{"formula": "Sc2Au6In", "sg": "No. 12", "case": "(010) slab, 15.0 Å film", "xc": "PBEsol", "density of electronic states g(E) within roughly 0.2 eV on either side of the Fermi level [states/eV per atom]": 0.521}
{"formula": "FeIrB", "case": "(100) film, about 8 Å thick (on the ordered crystal's own axes), with Co for the outermost Fe", "xc": "r2SCAN", "total magnetic moment per atom [Bohr magnetons per atom]": 0.9}
{"formula": "AgCu2Al", "sg": "No. 59", "case": "(001) slab, 14.0 Å film", "xc": "r²SCAN+SOC", "density of electronic states g(E) within roughly 0.2 eV on either side of the Fermi level [states/eV per atom]": 0.275}
{"formula": "HfTaS2Se2", "sg": "No. 156", "case": "P dopant on a S site (next to 3 Hf), 1 in 8", "xc": "r²SCAN+D3(BJ)", "unit cell dimension a [Å]": 3.551, "unit cell dimension c [Å]": 12.02, "average of the 3 shortest interatomic distances from the doping site [Å]": 2.514, "atomic volume change ΔΩ/Ω_0 [%]": -1.253}
{"formula": "LaTaN2O", "sg": "Pmc21", "case": "neutral Ta vacancy, 40-atom cell, from the pure elements", "xc": "optB86b-vdW", "remark": "doubtful: it includes the strain energy of another functional's geometry", "formation enthalpy [eV]": 12.8}
{"formula": "RbKBrI", "sg": "P4/mmm", "case": "neutral Br vacancy, 32-atom cell", "xc": "AM05", "remark": "doubtful: the moment doesn't fit the electron count, so bands are partly filled on this k-mesh", "cell spin magnetic moment [μB]": 0.750, "maximum site-projected spin moment [μB]": 0.098}
{"formula": "HfZr2Cu", "sg": "P4/mmm", "case": "V substituting for Hf, 1 in 8", "xc": "PBEsol", "density of electronic states g(E) within roughly 0.4 eV on either side of the Fermi level [states/eV per atom]": 0.925}
{"formula": "Cs2Mn3Se4", "sg": "No. 72", "case": "neutral interstitial Mn, 36-atom cell, from the pure elements", "xc": "SevenNet-0 (machine-learned potential)", "remark": "not the ground state", "formation enthalpy [eV]": 0.9}
{"formula": "InSeO3F", "sg": "No. 2", "case": "(001) slab, 6.5 Å film", "xc": "r2SCAN", "calculated direct band gap [eV]": 4.204}
{"formula": "SnSb2Te4", "sg": "No. 166", "case": "Ag dopant on a Sb site, 1 in 8", "xc": "rVV10", "unit cell dimension a [Å]": 4.401, "unit cell dimension c [Å]": 41.54, "average of the 6 shortest interatomic distances from the doping site [Å]": 3.088, "atomic volume change ΔΩ/Ω_0 [%]": -2.554}
{"formula": "BaZnTiSe4", "case": "(100) film, about 12 Å thick (on the ordered crystal's own axes)", "xc": "HSE06", "VBM depth below vacuum [eV]": 6.4}
{"formula": "Sr3As2", "sg": "P-3m1", "xc": "PBEsol", "unit cell dimension a [Å]": 5.213, "unit cell dimension c [Å]": 6.730, "mass per unit volume [g/cm3]": 4.327, "average nearest-neighbor distance [Å]": 3.135, "smallest interatomic separation [Å]": 3.084}